Task: estimate the DFT-r2SCAN result for Se_{As} in In2Ga2AsSb3 (P3m1, #156) (1 in every 4 substituted).
Answer: lattice constant a 4.439 Å, lattice constant c 14.46 Å and change in volume per atom 1.183 %

Q: What does DFT-HSE06 give for Au_{Li} (site 2 of 2) in hexagonal lithium peroxide (P63/mmc, #194) (2.78% Au-doped)?
A: The lattice constant a is 3.178 Å, the lattice constant c is 7.712 Å, the mean distance from the doped site to its 6 nearest neighbours is 2.342 Å and the change in volume per atom is 5.104 %.

Q: What does DFT-r2SCAN give for Au substituting for P in Mg2PN3 (Cmc21) (1 in 6)?
A: The lattice constant a is 9.861 Å, the lattice constant b is 5.618 Å, the lattice constant c is 4.861 Å, the mean distance from the doped site to its 4 nearest neighbours is 2.018 Å and the change in volume per atom is 4.688 %.

Q: What does DFT-r2SCAN give for Mo_{Ca} in calcium orthostannate (Pbam, #55) (1 in every 8 substituted)?
A: The lattice constant a is 5.733 Å, the lattice constant b is 9.747 Å, the lattice constant c is 3.272 Å and the change in volume per atom is 0.305 %.